1. L12 Ni$_3$Au: EAM (force field) longitudinal wave velocity of the polycrystalline aggregate 4.116 km/s, transverse acoustic velocity v$_T$ in polycrystalline form 1.992 km/s, Θ$_D$ (elastic) 288.2 K
2. cubic CO$_2$ (Fm$\bar{3}$m, cubic): SevenNet-0 (machine-learned potential) (remark: doubtful: it includes the strain energy of another functional's geometry) energy relative to the Pa$\bar{3}$ phase 3280 meV/atom
3. tetragonal silver copper sulfide Ag$_3$CuS$_2$ (I4$_1$/a, tetragonal), biaxially strained by -0.8% in the (001) plane: PBEsol median optical transition energy 3.263 eV, E(ε) − E(0) 0.241 meV/atom, direction-averaged in-plane stress σ$_{ip}$ (positive for tension) -0.200 GPa
4. orthorhombic lanthanum copper oxide LaCuO$_3$ (Ama2, orthorhombic): SevenNet-l3i5 (machine-learned potential) heat of formation -2.04 eV per atom
5. rhombohedral chromium gallium fluoride CrGaF$_6$ (R$\bar{3}$, rhombohedral), constrained to the CrAlF$_6$ lattice: PBEsol+SOC calculated energy gap 1.81 eV
6. trigonal Sn$_3$S$_5$Te (P31m, trigonal): r²SCAN+D3(BJ) heat of formation -0.48 eV per atom
7. monoclinic barium bismuth tantalum oxide Ba$_2$BiTaO$_6$ (C2/m, monoclinic), -0.75% [001] uniaxial strain: LDA E(ε) − E(0) 0.473 meV/atom, longitudinal stress in uniaxial tension (+) or compression (−) -1.349 GPa
8. orthorhombic intermetallic AgCuAl$_3$ (Imm2, orthorhombic): r2SCAN theoretical density 5.532 g cm⁻³, ⟨d$_{NN}$⟩ 2.697 Å, cell length a 2.796 Å, lattice constant b 3.781 Å, unit-cell parameter c 14.33 Å, average nearest-neighbor distance at the 14-coordinate Ag site 2.961 Å